Calculated properties

gaseous BH2(PH3), name: dihydrido(phosphine)boron
functional: ωB97X-D3(BJ)
B–H interatomic distance (central atom to ligand): 1.192 Å
d(B–P): 1.848 Å
H-B-H bond angle: 127 °
H–B–P angle: 116 °

gaseous BH2(NHMe), name: (methylamino)borane
functional: ωB97X-D3(BJ)
B–H interatomic distance (central atom to ligand): 1.198 Å
d(B–N): 1.388 Å
H-B-H bond angle: 122 °
H–B–N angle: 119 °

gaseous BH3(PMe3)
functional: PBE0-D3(BJ)
distance from the central B to the ligand H atom: 1.213 Å
distance from the central B to the ligand P atom: 1.893 Å
intrinsic atomic orbital partial charge on the central boron: -0.74 e
Bader charge of the central B atom: 1.65 e

gaseous BHEt2, name: diethylborane
functional: ωB97X-D3(BJ)
B–H interatomic distance (central atom to ligand): 1.209 Å
B–C interatomic distance (central atom to ligand): 1.570 Å
C-B-C bond angle: 123 °
smallest C–B–H bond angle: 117 °
maximum bond angle θ(C-B-H): 120 °

gaseous BH2⁺, singlet, cation of: boron dihydride
functional: ωB97X-D3(BJ)
B–H interatomic distance (central atom to ligand): 1.179 Å
H-B-H bond angle: 180 °

gaseous BH2(NH3)⁺, singlet, cation of: amminedihydridoboron
functional: ωB97X-D3(BJ)
B–H interatomic distance (central atom to ligand): 1.181 Å
d(B–N): 1.555 Å
H-B-H bond angle: 129 °
smallest H–B–N bond angle: 115 °
maximum bond angle θ(H-B-N): 116 °

gaseous BH2(NH2)
functional: PBE0-D3(BJ)
distance from the central B to the ligand H atom: 1.196 Å
distance from the central B to the ligand N atom: 1.385 Å
intrinsic atomic orbital partial charge on the central boron: 0.01 e
Bader charge of the central B atom: 2.00 e

gaseous BH3(AsH3), name: (arsine)trihydridoboron
functional: ωB97X-D3(BJ)
B–H interatomic distance (central atom to ligand): 1.208 Å
d(B–As): 2.059 Å
As–B–H angle: 103 °
H-B-H bond angle: 115 °

gaseous BH2(SiH3)
functional: PBE0-D3(BJ)
distance from the central B to the ligand H atom: 1.195 Å
distance from the central B to the ligand Si atom: 2.008 Å
intrinsic atomic orbital partial charge on the central boron: -0.21 e
Bader charge of the central B atom: 0.67 e

the gas-phase addition MoOF4 + BH3 → MoH(BH2O)F4
functional: ωB97X-D3(BJ)
remark: a species has a lower, rearranged form
B···H distance for the cleaved bond in the product: 3.12 Å
Mayer bond index for the cleaved B-H bond in the product: 0.00
d(Mo–H) of the new bond in the product: 1.65 Å
Mayer bond order between the newly bonded Mo and H atoms in the product: 0.92
d(B–O) of the new bond in the product: 1.36 Å
Mayer bond order between the newly bonded B and O atoms in the product: 1.08

gaseous BH(OH)2, name: dihydroxyborane
functional: ωB97X-D3(BJ)
B–H interatomic distance (central atom to ligand): 1.198 Å
shortest centre–ligand B–O bond distance: 1.360 Å
maximum centre-to-ligand B–O distance: 1.370 Å
smallest H–B–O bond angle: 119 °
maximum bond angle θ(H-B-O): 122 °
O-B-O bond angle: 119 °

gaseous BH3(NCMe), name: (acetonitrile)trihydridoboron
functional: ωB97X-D3(BJ)
B–H interatomic distance (central atom to ligand): 1.210 Å
d(B–N): 1.585 Å
H-B-H bond angle: 114 °
H–B–N angle: 105 °

gaseous BH2Ph, name: phenylborane
functional: ωB97X-D3(BJ)
B–H interatomic distance (central atom to ligand): 1.201 Å
B–C interatomic distance (central atom to ligand): 1.541 Å
C–B–H angle: 120 °
H-B-H bond angle: 119 °

gaseous BHF⁺, singlet, cation of: fluorohydridoboron
functional: ωB97X-D3(BJ)
d(B–H): 1.180 Å
d(B–F): 1.218 Å
F–B–H angle: 180 °

gaseous [BH2(OH)]2
functional: PBE0-D3(BJ)
distance from the central B to the ligand H atom: 1.200 Å
distance from the central B to the ligand O atom: 1.555 Å
intrinsic atomic orbital partial charge on the central boron: 0.09 e
Bader charge of the central B atom: 2.06 e
distance between the two central atoms: 2.187 Å

gaseous BH2(vinyl)⁻, doublet, anion of: vinylborane
functional: ωB97X-D3(BJ)
B–H interatomic distance (central atom to ligand): 1.221 Å
B–C interatomic distance (central atom to ligand): 1.508 Å
C–B–H angle: 121 °
H-B-H bond angle: 118 °

homogeneous gas reaction in which B(CH3)3 and Si2H6 swap ligands to yield BH(CH3)2 and CH3SiH2SiH3
functional: ωB97X-D3(BJ)
length of the new boron–hydrogen bond in the first reaction product: 1.21 Å
Mayer's bond order for the new boron-hydrogen bond in the first-listed product: 0.98
partial atomic charge (Hirshfeld) on B in product 1: 0.19 e
interatomic distance R(Si-C) of the newly created bond in the second product: 1.88 Å
MBO of the newly formed Si–C bond in product 2: 1.11
net charge on the second product's reaction-site silicon from Hirshfeld population analysis: 0.23 e

intermediate of the gas-phase addition Ta((CH3)3CN)(N(CH3)2)3 + BH3 → TaH(BH2NC(CH3)3)(N(CH3)2)3, singlet state, old and new bonds both present
functional: ωB97X-D3(BJ)
B–H distance (bond broken in the reaction): 1.27 Å
Mayer bond order (MBO) of the B–H bond cleaved during the reaction: 0.67
Ta–H separation for the bond created by the reaction: 2.10 Å
Mayer bond order for the tantalum–hydrogen bond established in the course of the reaction: 0.28
B–N separation for the bond created by the reaction: 1.56 Å
Mayer bond order for the boron–nitrogen bond established in the course of the reaction: 0.66

gaseous BH(NEt2)⁺, singlet, cation of: (diethylamido)hydridoboron
functional: ωB97X-D3(BJ)
B–H interatomic distance (central atom to ligand): 1.174 Å
d(B–N): 1.312 Å
H–B–N angle: 180 °

gaseous BHCl⁻, singlet, anion of: chlorohydridoboron
functional: ωB97X-D3(BJ)
d(B–H): 1.240 Å
d(B–Cl): 1.916 Å
Cl–B–H angle: 99 °

gaseous BH2(OiPr)⁺, doublet, cation of: isopropoxyborane
functional: ωB97X-D3(BJ)
B–H interatomic distance (central atom to ligand): 1.221 Å
d(B–O): 1.287 Å
H-B-H bond angle: 117 °
smallest H–B–O bond angle: 121 °
maximum bond angle θ(H-B-O): 122 °

gaseous BHF⁻, singlet, anion of: fluorohydridoboron
functional: ωB97X-D3(BJ)
d(B–H): 1.275 Å
d(B–F): 1.393 Å
F–B–H angle: 104 °

homogeneous gas reaction in which BCl3 and BH3 swap ligands to yield BHCl2 and BH2Cl
functional: ωB97X-D3(BJ)
length of the new boron–hydrogen bond in the first reaction product: 1.19 Å
Mayer's bond order for the new boron-hydrogen bond in the first-listed product: 0.98
partial atomic charge (Hirshfeld) on B in product 1: 0.16 e

homogeneous gas reaction in which BBr3 and AlH(CH3)2 swap ligands to yield BHBr2 and Al(CH3)2Br
functional: ωB97X-D3(BJ)
length of the new boron–hydrogen bond in the first reaction product: 1.19 Å
Mayer's bond order for the new boron-hydrogen bond in the first-listed product: 0.99
partial atomic charge (Hirshfeld) on B in product 1: 0.12 e
interatomic distance R(Al-Br) of the newly created bond in the second product: 2.27 Å
MBO of the newly formed Al–Br bond in product 2: 1.12
net charge on Al in the second product from Hirshfeld population analysis: 0.55 e

gaseous BH2(AsH3)⁺, singlet, cation of: (arsine)dihydridoboron
functional: ωB97X-D3(BJ)
B–H interatomic distance (central atom to ligand): 1.182 Å
d(B–As): 2.063 Å
As–B–H angle: 116 °
H-B-H bond angle: 128 °

intermediate (INT) between the reactants RuO4 + BH3 and the addition product RuH(O)3(BH2O) in the gas phase, singlet state, old and new bonds both present
functional: ωB97X-V
B–H distance (bond broken in the reaction): 1.33 Å
Mayer bond order (MBO) of the B–H bond cleaved during the reaction: 0.51
Ru–H separation for the bond created by the reaction: 1.89 Å
Mayer bond order for the ruthenium–hydrogen bond established in the course of the reaction: 0.37
B–O separation for the bond created by the reaction: 1.49 Å
Mayer bond order for the boron–oxygen bond established in the course of the reaction: 0.77

gaseous BH2(NCO)⁻, doublet, anion of: (isocyanato)borane
functional: ωB97X-D3(BJ)
B–H interatomic distance (central atom to ligand): 1.206 Å
d(B–N): 1.476 Å
H-B-H bond angle: 124 °
H–B–N angle: 118 °

gaseous BH(NHMe)2⁺, doublet, cation of: bis(methylamino)borane
functional: ωB97X-D3(BJ)
B–H interatomic distance (central atom to ligand): 1.186 Å
B–N interatomic distance (central atom to ligand): 1.424 Å
H–B–N angle: 122 °
N-B-N bond angle: 116 °

gaseous BHMe2
functional: PBE0-D3(BJ)
distance from the central B to the ligand H atom: 1.204 Å
distance from the central B to the ligand C atom: 1.557 Å
intrinsic atomic orbital partial charge on the central boron: 0.25 e
Bader charge of the central B atom: 1.98 e